With PET-MAD, on structures that it relaxed and DFT didn't, we obtain for the orthorhombic Hf2Ge3Sb (001) surface in Cmcm, no. 63 (remark: on (001), with the saddle 0.01 eV below the gas) an energy barrier for dissociating gaseous H2 on the surface from a machine learning force field (MLFF), with structures optimised by the same model of 0.00 eV. Calculations on the (102) surface of BaMg4Si3 in P4/mmm with PET-MAD (on structures that it relaxed, not DFT) yield an energy barrier for dissociating gaseous H2 on the surface from a machine learning force field (MLFF), with structures optimised by the same model of 0.42 eV. With PET-MAD (on structures that it relaxed, not DFT), we obtain for the tetragonal ZrVAs (001) surface in I4/mmm, no. 139 an energy barrier for dissociating gaseous H2 on the surface from a machine learning force field (MLFF), with structures optimised by the same model of 0.71 eV and an energy barrier for H2(ads) dissociation from a machine learning force field (MLFF), with structures optimised by the same model of 0.81 eV. With PET-MAD (on structures that it relaxed, not DFT), we obtain for the rhombohedral In2Hf2Nb2N3 (0001) surface in R-3m, no. 166 an energy barrier for dissociating gaseous H2 on the surface from a machine learning force field (MLFF), with structures optimised by the same model of 0.81 eV and an energy barrier for H2(ads) dissociation from a machine learning force field (MLFF), with structures optimised by the same model of 0.89 eV. Calculations on the tetragonal YMg2Si2 (111) surface in P4/mmm, no. 123 with PET-MAD (on structures that it relaxed, not DFT) yield an energy barrier for dissociating gaseous H2 on the surface from a machine learning force field (MLFF), with structures optimised by the same model of 0.37 eV and an energy barrier for H2(ads) dissociation from a machine learning force field (MLFF), with structures optimised by the same model of 0.52 eV. With PET-MAD (on structures that it relaxed, not DFT), we obtain for the (100) surface of Ti3WC4 in Pm-3m an energy barrier for dissociating gaseous H2 on the surface from a machine learning force field (MLFF), with structures optimised by the same model of 0.67 eV. With PET-MAD (on structures that it relaxed, not DFT), we obtain for the cubic NiAlSi (111) surface in F-43m, no. 216 an energy barrier for dissociating gaseous H2 on the surface from a machine learning force field (MLFF), with structures optimised by the same model of 0.50 eV. With PET-MAD (on structures that it relaxed, not DFT), we obtain for the monoclinic TcNi3Ge4 (101) surface in Pm, no. 6 an energy barrier for dissociating gaseous H2 on the surface from a machine learning force field (MLFF), with structures optimised by the same model of 0.00 eV and an energy barrier for H2(ads) dissociation from a machine learning force field (MLFF), with structures optimised by the same model of 0.02 eV.